Simulation summary

We ran r2SCAN on BiSc2O2 [I4/mmm] and found that its volumetric mass density is 6.42 g/cm3, its formation energy with respect to competing phases is 22 meV per atom, its cohesive energy of the solid is 5.98 eV per atom and its electronic density of states at the Fermi level N(EF) is 0.11 per eV per atom.